{"compound": "hafnon (hafnium silicate)", "system": "complex formed by boron substituting for silicon and fluorine substituting for oxygen (B_Si–F_O), minimum-energy configuration at every charge state", "method": "DFT (r2SCAN)", "remark": "the pair may not be bound; not checked against measurements", "(0/2−) transition level above the valence band [eV]": 5.62, "d(ET − EV)/dp, 0/-2 level [meV/GPa]": 15, "linear pressure coefficient of E_CBM − ε(0/-2) [meV/GPa]": 10}